When an adlayer of vtms on Al/Cu-terminated η2-CuAl(001) (axes b < c < a) (1.48 nm² cell, vtms: vinyltrimethylsilane, SiC5H12) is calculated with rev-vdW-DF2 (remark: not checked against measurements; a forced packing, past saturation), the E_ads per adsorbate at 4.1 nm⁻² (average, negative = bound) is -0.04 eV.
We ran rev-vdW-DF2 on adsorbed NO on Al/Cu-terminated θ-CuAl2(101) (A = 1.41 nm²) (remark: not checked against measurements; the surface itself rearranges) and found that its E_ads per adsorbate at 4.3 nm⁻² (average, negative = bound) is -2.93 eV and its E_ads per adsorbate at 5.7 nm⁻² (average, negative = bound) is -2.83 eV.
When an adsorbate layer of AlCl on Ni2Al3(10-11) with Al termination (A = 1.21 nm²) is calculated with optB88-vdW//rev-vdW-DF2 (remark: not checked against measurements; lies above a mixture of thinner and denser layers in rev-vdW-DF2), the E_ads per adsorbate at 4.1 nm⁻² (average, negative = bound) is -2.01 eV.
We ran optB88-vdW//rev-vdW-DF2 on an adsorbed CH3 layer on ZrAl3(110) (D0₂₃ structure, Al-terminated) (A = 1.47 nm²) (remark: not checked against measurements) and found that its E_ads per adsorbate at 0.7 nm⁻² (average, negative = bound) is -2.19 eV, its E_ads per adsorbate at 2.7 nm⁻² (average, negative = bound) is -2.17 eV, its E_ads per adsorbate at 4.1 nm⁻² (average, negative = bound) is -2.13 eV, its E_ads per adsorbate at 8.2 nm⁻² (average, negative = bound) is -1.97 eV and its E_ads per adsorbate at 9.5 nm⁻² (average, negative = bound) is -1.89 eV.